Q: What does MS-PBEl give for trigonal ordered TaW4.5Mo0.5 (No. 164) (+1.6% (11-20) biaxial strain)?
A: The DOS near E_F (about ±0.4 eV) is 0.395 states/eV per atom.

Task: estimate the PET-OMat-S (machine-learned potential) result for rhombohedral Co1 F6 Tl1 (No. 148).
Answer: second-order elastic constant C44 39.00 GPa, ν (Hill average) 0.146, polycrystalline longitudinal elastic wave velocity v_l 3.041 km/s, isotropic aggregate V_S 1.959 km/s and θ_D from elastic constants 268.3 K

Task: estimate the r2SCAN+rVV10 result for triclinic As1 Cd1 Ge2 P3 Sn1 (No. 1) (remark: doubtful: it includes the strain energy of another functional's geometry).
Answer: formation energy from the elements 0.00 eV per atom

Q: What does HSE06 give for rhombohedral Br6 In2 Na1 Y1 (No. 146) (remark: doubtful)?
A: The electron effective mass m* is 1.10 mₑ.

Q: What does r2SCAN give for tetragonal Ag1 Au2 Ba4 Cu1 O8 (No. 139)?
A: The a is 5.547 Å, the c lattice constant is 18.26 Å, the density is 7.347 g/cm3, the mean NN distance is 2.156 Å, the shortest Au–X distance (X in the first shell) is 1.974 Å and the longest Au–neighbour distance in the first coordination sphere is 1.977 Å.

Task: estimate the r2SCAN result for monoclinic Ba1 Bi1 Na1 S3 (No. 11) (same cell size and shape as BaAgBiS3).
Answer: mean NN distance 2.757 Å and ⟨d⟩ from the Na site to its 6 NNs 2.740 Å

Task: estimate the LDA result for U3Ru2NiAl3 (P-62m) (remark: doubtful: it includes the strain energy of another functional's geometry).
Answer: formation energy from the elements -0.22 eV per atom

Q: What does LDA give for Al6N3PAs2 (P3m1)?
A: The DOS near E_F (about ±0.4 eV) is 0.076 states/eV per atom.